DFT (PBEsol) predicts that the band of the Si-O stretch of OH bonded to Hf and Si (one mode per cell) at the reacting site after the step O-Hf(C5H5)(OH)2* + H2O → O-Hf(OH)3* + CpH (earlier: HfCp(NMe2)3 binds at O-H and loses NMe2 as HNMe2, then H2O replaces the grafted group's NMe2 with OH, releasing HNMe2 (twice)) on hydroxylated (101) face of α-cristobalite SiO2 with 4.9 OH nm⁻² present as single silanols (1.6 nm² per periodic cell) (remark: not checked against measurements; the product may have lower forms) has an infrared intensity per cell for polarization perpendicular to the surface of 1.1 km/mol.